Calculated properties

MgZnPtO4 (space group Imma, orthorhombic) was studied in mBEEF, where its calculated E_gap equals 1.45 eV.
Within DSH, CaZrSiGeO7 (space group P1) is found to have a calculated E_gap of 8.24 eV.